At the r²SCAN level, a neutral Ba-site vacancy (site 1 of 2) in Ba₃RuCu₂O₉ (#164) (30-atom simulation cell, with respect to the elemental phases) shows a formation energy of 9.2 eV.
According to BEEF-vdW, a neutral Mo antisite on the Te site (site 4 of 7) in TiMo₃STe₇ (#6) (24-atom simulation cell, with respect to the elemental phases) (remark: doubtful: it includes the strain energy of another functional's geometry) has a formation energy of 3.8 eV.
At the PET-OMat-S (machine-learned potential) level, a neutral N-site vacancy in Ga₄NAs₃ (#38) (32-atom simulation cell, with respect to the elemental phases) shows a formation energy of 1.1 eV.
At the HSE06 level, a neutral F-site vacancy in FrSrF₃ (#221) (35-atom simulation cell, with respect to the elemental phases) (remark: doubtful: it includes the strain energy of another functional's geometry) shows a formation energy of 6.4 eV.
At the PBEsol level, a neutral O-site vacancy (next to 3 In and 2 Sc) in ScIn₂GaO₆ (#8) (30-atom simulation cell, with respect to the elemental phases) shows a formation energy of 4.4 eV.
At the r²SCAN level, a neutral Fe antisite on the Ni site (site 3 of 3) in FeNi₇ (#123) (supercell size: 32 atoms, chemical potential limit: Ni-rich) shows a formation energy of -0.1 eV.
According to AM05, a neutral Rh-on-La antisite in MgLaRh4 (F-43m) (24-atom cell, from the pure elements) has a formation energy of 2.8 eV.
According to r2SCAN+D3(BJ), a neutral Zr vacancy in Hf2ZrS4Te2 (P3m1) (36-atom cell, from the pure elements) has a formation energy of 5.2 eV.